DFT results

1. rhombohedral VTa₄C₅ (R3̄m, #166): PET-OMat-S (machine-learned potential) V/N 11 Å3/atom